1. CrTaAs2 [P-3m1, No. 164]: DFT (LDA) (remark: doubtful: it includes the strain energy of another functional's geometry) ΔEf -0.22 eV atom⁻¹
2. Cu3AlNi2O6 [C2/m, No. 12]: HSE03 largest local magnetic moment (spin contribution) 0.945 Bohr magnetons, energy relative to the composition-weighted average of CuNiO2 and CuAlO2 in their R-3m forms 0.205 meV/atom
3. Au5Cu [P4/mmm, No. 123]: WC density of states within about 0.2 eV of the Fermi energy 0.301 states/eV per atom
4. TiRuFeGe [F-43m, No. 216]: hybrid DFT (HSE06) frequency of the lowest Γ-point optical mode (negative values denote imaginary frequencies) 228.5 1/cm
5. Nb3Mo3RuIr [Pmm2, No. 25]: vdW-DF3-opt1 density of states within about 0.2 eV of the Fermi energy 1.007 states/eV per atom
6. MgZn3S2Se2 [Fmm2], on the lattice of MgCd3S2Se2: DFT-PBEsol (remark: without LO-TO splitting) ω_max(Γ) 245 1/cm
7. SrNi4O8 [R-3m, No. 166]: DFT (r2SCAN) frequency of the lowest Γ-point optical mode (negative values denote imaginary frequencies) 91.86 1/cm
8. Y6InBiO2 [Fm-3m], +1% uniaxial strain along [110], other dimensions held: DFT (r2SCAN) average nearest-neighbor distance 2.596 Å, shortest In nearest-neighbour distance 3.385 Å, distance from indium to the furthest atom in its first coordination sphere 3.418 Å
9. CuCdAlS3 [Cm], +1% biaxial strain in the (001) plane: MACE-MPA-0 (machine-learned potential) (remark: without LO-TO splitting) ω_max(Γ) 430 1/cm
10. ordered Mg0.25Cd0.75O [P-43m, No. 215], -0.75% uniaxial strain along [110]: hybrid DFT (HSE06) volume 15.0 A^3/atom
11. TlSbS3 [Cmc21]: PET-OMat-S+D3(BJ) (machine-learned potential) ΔEf -0.25 eV atom⁻¹
12. PNO2F6 [Cmmm], at 1.5 GPa: HISS calculated minimum direct energy gap 6.665 eV